{"compound": "TaTi2Mo9", "space_group": "Immm", "method": "DFT-LDA", "remark": "doubtful: it includes the strain energy of another functional's geometry", "formation energy referenced to the Immm phases of TiMo3 and TaMo3 [meV per atom]": -2.953}